Computed values

With r²SCAN, we obtain for a (0001)-oriented surface of Ba1 Gd1 O2 (space group R-3m, No. 166) (terminated by a half layer of Ba, with O beneath) a surface energy γ of 0.64 J/m².